Computed values

[r²SCAN+rVV10] unsupported (111) nanosheet comprising 5 cationic layers of orthorhombic Pbcn-Hf0.5Zr0.5O2, indices based on a 4.9 × 5.7 × 5.2 Å unit cell, layered Hf/Zr ordering, 4 adsorbed H2O per face, 48 Å² surface cell (remark: not checked against measurements; some molecules are loosely bound and turn easily; sensitive to the arrangement of H): effective coordination number in cation layer 1, counted from the surface with the higher vacuum level = 5.7, effective coordination number in cation layer 2, counted from the surface with the higher vacuum level = 5.8, effective coordination number in cation layer 3, counted from the surface with the higher vacuum level = 5.8, effective coordination number in cation layer 4, counted from the surface with the higher vacuum level = 5.8, effective coordination number in cation layer 5, counted from the surface with the higher vacuum level = 5.7
[r²SCAN+rVV10] free-standing rock-salt (Fm-3m) MgO(100) slab with 5 cation layers, nothing adsorbed on either face (remark: not checked against measurements): ECoN in cation layer 1 from the surface (mean of both sides) = 5.0, ECoN in cation layer 2 from the surface (mean of both sides) = 6.0, ECoN in cation layer 3 from the surface (mean of both sides) = 6.0
[r²SCAN+rVV10] a free-standing (011) film of 8 cation layers cut from antipolar orthorhombic (Pbca) HfO2, indexed on a 10.0 × 5.2 × 5.0 Å cell, bare (remark: not checked against measurements): ECoN in cation layer 1 from the surface (mean of both sides) = 4.7, ECoN in cation layer 2 from the surface (mean of both sides) = 6.2, ECoN in cation layer 3 from the surface (mean of both sides) = 6.8, ECoN in cation layer 4 from the surface (mean of both sides) = 6.8
[r²SCAN+rVV10] substrate-free ZrO2 film 3 cation layers thick, cut parallel to the (101) plane of the monoclinic P21/c crystal, nothing adsorbed on either face (remark: not checked against measurements; it may have no barrier to the lower form; only metastable): ECoN in cation layer 1 from the surface (mean of both sides) = 4.3, ECoN in cation layer 2 from the surface (mean of both sides) = 5.5
[r²SCAN+rVV10] brookite TiO2(010) (Pbca, free-standing slab, 3 cation layers), indices based on a 9.2 × 5.4 × 5.1 Å unit cell, bare surfaces (remark: not checked against measurements): ECoN in cation layer 1 from the surface (mean of both sides) = 4.4, ECoN in cation layer 2 from the surface (mean of both sides) = 5.4
[r²SCAN+rVV10] free-standing (110) film of 7 cation layers cut from zinc blende (F-43m) ZnO, indices based on a 4.5 × 4.5 × 4.5 Å unit cell, bare surfaces (remark: not checked against measurements): ECoN in cation layer 1 from the surface (mean of both sides) = 2.9, ECoN in cation layer 2 from the surface (mean of both sides) = 4.0, ECoN in cation layer 3 from the surface (mean of both sides) = 4.0, ECoN in cation layer 4 from the surface (mean of both sides) = 4.0